First-principles data

Compound & Symmetry & Case & measured & Theory & Remark & Result \\
\hline
LuGaB$_{2}$O$_{6}$ & R-3 & - & - & GGA-PBEsol & - & bulk modulus 177 GPa \\
zinc-blende CdTe & F-43m & at 1 GPa & CdTe (F-43m) at ambient pressure: band gap = 1.5 eV (bulk) & TASK & - & theoretical band gap 1.99 eV \\
Ti$_{3}$ZnIn$_{2}$ & P4/mmm & - & - & r²SCAN & - & volume 17.7 Å³ per atom \\
Y$_{2}$Se$_{3}$ & C2/m & - & - & r²SCAN & doubtful & electron effective mass 0.41 mₑ \\